| Crystal | Space group | Theory | Remark | Result |
|---|---|---|---|---|
| La16Al13 | P-62m, no. 189 | r²SCAN | the magnetic order is undecided | maximum atomic magnetic moment μ_max 0.12 Bohr magnetons; magnetisation μ0M 0.01 T; magnitude of the spin polarization at the Fermi level 4 %; magnetic energy difference ΔE = E_other − EFM (lowest-energy other order) 2 meV per magnetic atom |
| η-carbide-type Mo3Co3N | - | r²SCAN | - | maximum atomic magnetic moment μ_max 1.96 Bohr magnetons; magnetisation μ0M 0.84 T; magnitude of the spin polarization at the Fermi level 50 %; magnetic energy difference ΔE = E_other − EFM (lowest-energy other order) 84 meV per magnetic atom |
| Cu16In7HfO32 | C2, no. 5 | r²SCAN+U | the magnetic order is undecided | maximum atomic magnetic moment μ_max 0.62 Bohr magnetons; magnetisation μ0M 0.18 T; magnitude of the spin polarization at the Fermi level 100 %; magnetic energy difference ΔE = E_other − EFM (lowest-energy other order) 0.0 meV per magnetic atom |
| LaNi4Pt | F-43m, no. 216 | r²SCAN | - | maximum atomic magnetic moment μ_max 0.60 Bohr magnetons; magnetisation μ0M 0.30 T; magnitude of the spin polarization at the Fermi level 66 %; magnetic energy difference ΔE = E_other − EFM (lowest-energy other order) 13 meV per magnetic atom |
| Zr5In3 | P6_3/mcm, no. 193 | r²SCAN | - | maximum atomic magnetic moment μ_max 0.31 Bohr magnetons; magnetisation μ0M 0.00 T; magnitude of the spin polarization at the Fermi level 0.00 %; magnetic energy difference ΔE = E_other − EFM (lowest-energy other order) -13 meV per magnetic atom |
| Zr11VO24 | P1, no. 1 | HSE | the magnetic order is undecided | maximum atomic magnetic moment μ_max 0.74 Bohr magnetons; magnetisation μ0M 0.03 T; magnetic energy difference ΔE = E_other − EFM (lowest-energy other order) 0.0 meV per magnetic atom |
| FeCo2Sn3 | Cmmm, no. 65 | r²SCAN | - | maximum atomic magnetic moment μ_max 2.79 Bohr magnetons; magnetisation μ0M 0.00 T; magnitude of the spin polarization at the Fermi level 0.00 %; magnetic energy difference ΔE = E_other − EFM (lowest-energy other order) -17 meV per magnetic atom |
| Fe2Al2Se5 | Cm, no. 8 | r²SCAN+U+rVV10 | - | maximum atomic magnetic moment μ_max 3.53 Bohr magnetons; magnetisation μ0M 0.00 T; magnetic energy difference ΔE = E_other − EFM (lowest-energy other order) -46 meV per magnetic atom |